First-principles data

## wurtzite SiGe (space group P63mc), +2.4% uniaxial strain along [11-20]
r2SCAN results
volume: 21.8 Å³/atom

## YSc2InN4 (space group Pmm2)
PBE results
unit cell dimension a: 3.297 Å
unit-cell edge length b: 4.666 Å
unit-cell edge length c: 6.581 Å
crystal density: 5.736 g/cm^3
average distance from each atom to its closest neighbor: 2.278 Å
min. In–1NN distance: 2.334 Å